DFT results

crystal & system & method & remark & average cation–F bond length for surface F coordinated to 1 cation [Å] & mean Bader charge on surface fluorine atoms coordinated to 1 cation [e] & average bond length d$_{avg}$ of surface O coordinated to 2 metal atoms [Å] & average q$_{Bader}$ of surface O bound to 2 cations [e] & average bond length d$_{avg}$ of surface O coordinated to 3 metal atoms [Å] & average q$_{Bader}$ of surface O bound to 3 cations [e] \\
\hline
a free-standing (101) film of 6 cation layers cut from rutile (P42/mnm) GeO2 & 2×1 cell, with 2 HF taken up on each face per 46 Å² cell & r2SCAN+rVV10 & not checked against measurements & 1.77 & -0.72 & 1.80 & -1.23 & 1.93 & -1.28 \\